Simulation summary

## As substituting for Si at the Σ3 (112)[1-10] symmetric tilt grain boundary in diamond-cubic Si, charge +1, one solute atom per 1.45 nm²
r²SCAN results
remark: not checked against measurements; no finite-size charge correction
lowest segregation energy, referenced to a substitutional site in bulk Si (negative values favour segregation): -0.18 eV